Compound	Space group	System	Method	Remark	Result
Be2HgZnTe4	Cm	-	LDA	-	calculated minimum direct band gap 1.004 eV
SrCaBi4O8	Cm	(100) in-plane biaxial strain of +1.2%	rVV10	-	atomic volume 18 Å3/atom
Rh3Si	I4/mcm	-	LDA	doubtful: it includes the strain energy of another functional's geometry	E_f -0.5 eV atom⁻¹
Rb2PdF5	P4/mmm	-2.4% biaxial strain in the (100) plane	GGA-PBEsol	doubtful: the average over energy may be far from the value at the Fermi level itself, and can even change the other way	DOS near EF (about ±0.2 eV) 0.068 states/eV per atom
KNa2H3	Immm	-	MACE-MPA-0 (machine-learned potential)	-	Voigt–Reuss–Hill shear modulus 10.67 GPa; E_VRH 26.92 GPa; VRH Poisson's ratio 0.262; isotropic aggregate VP 4.807 km s⁻¹; aggregate shear-wave velocity VS 2.730 km s⁻¹; ΘD (elastic) 351.2 K
Nb3MoS5Se3	P3m1	-	r²SCAN	doubtful: it includes the strain energy of another functional's geometry	E_f -1.0 eV atom⁻¹
Si4C3Ge	Pmm2	+1% biaxial strain in the (001) plane	PET-MAD-S 1.6 (machine-learned potential)	-	atomic volume 13 Å3/atom
TiNi4	I4/m	-	r²SCAN	-	DOS near EF (about ±0.4 eV) 1.206 states/eV per atom
Pt2ZrS3Se3	P3m1	at 2 GPa	r²SCAN+D3(BJ)	-	lowest ω_opt(Γ) (< 0 if imaginary) 33.26 cm-1
Pt8NiPd	P4/m	-	HSEsol	-	DOS near EF (about ±0.2 eV) 0.520 states/eV per atom; spin polarization P close to the Fermi level -31.13 %; largest atomic spin magnetic moment 1.419 μ_B
Pd5Ni	P4/mmm	-	EAM (force field)	-	atomic volume 14 Å3/atom
LaZnGa2	P4/mmm	-	GGA-PBEsol	-	DOS near EF (about ±0.2 eV) 0.498 states/eV per atom; Fermi-surface average of vF 5.367 10⁵ m/s; Voigt–Reuss–Hill shear modulus 39.66 GPa; E_VRH 98.98 GPa; elastic tensor component C11 108.9 GPa; elastic tensor component C12 38.03 GPa
ordered Mg0.75Cd0.25O	Imm2	-	HSE	-	calculated minimum direct band gap 3.616 eV
rock-salt ZrN	Fm-3m	[001] axis strained uniaxially by -1.2%	revTPSS	-	DOS near EF (about ±0.2 eV) 0.327 states/eV per atom; Fermi-surface average of vF 10.26 10⁵ m/s; E_strained − E_unstrained 3.262 meV/atom; stress along the uniaxial loading direction (positive for tension) -7.081 GPa
VCo2	Immm	on the lattice of WCo2	AM05	-	DOS near EF (about ±0.2 eV) 1.541 states/eV per atom; Fermi-surface average of vF 2.277 10⁵ m/s; spin polarization P close to the Fermi level -37.62 %; largest atomic spin magnetic moment 1.011 μ_B
Ga6P2As3Sb	P-4m2	(001) in-plane biaxial strain of +2%	HSE	-	lowest ω_opt(Γ) (< 0 if imaginary) 53.03 cm-1
SrCaAlNbO6	F-43m	-	B1WC	-	atomic volume 11 Å3/atom
Mg2Sc2Pt3	R-3m	-	rSCAN	doubtful: it includes the strain energy of another functional's geometry	E_f -1.1 eV atom⁻¹
MgZn2O3	I-4m2	(110) in-plane biaxial strain of -1.5%	GGA-PBEsol	-	lowest ω_opt(Γ) (< 0 if imaginary) 116.8 cm-1; isotropic average of the lattice thermal conductivity tensor at 300 K 31.04 W m⁻¹ K⁻¹; in-plane (⊥ c) lattice thermal conductivity at 300 K 34.53 W m⁻¹ K⁻¹; direction-averaged lattice contribution to the thermal conductivity at 300 K with every element isotopically pure 33.51 W m⁻¹ K⁻¹
AlSbO4	I-4	-	r²SCAN+D4	-	atomic volume 18 Å3/atom
AlRuAs	P4/nmm	-	r²SCAN	-	ρ0 × λ (∥ c) 24.78 10⁻¹⁶ Ω m²
VNO	I41md	-	GGA-PBEsol	-	E_f -1.4 eV atom⁻¹
MgScZnGa	Pmmm	-	r²SCAN	-	atomic volume 18 Å3/atom
CaFe2I6	C2/m	using the PbFe2I6 cell parameters	BEEF-vdW	-	largest atomic spin magnetic moment 3.416 μ_B